An In atom (bonded to 5 O; 3.77 Å from the defect) at interstitial H (charge -1; as a hydroxyl; nearest metals Ga at 2.4 Å, In at 2.6 Å, In at 2.8 Å, Ga at 2.8 Å and In at 2.8 Å) in amorphous InGaZnO4 of low density (5.53 g/cm³) was studied in HSE06 on r²SCAN geometries (remark: such values missed their lab check, which had only other elements; a learned potential made the glass; the structure isn't a minimum in HSE06; metals trap two of the electrons, and in HSE06 such forms are almost never as stable as charge +1; includes a lasting rearrangement of the glass), where its QCC C_Q for In-115 equals -313 MHz.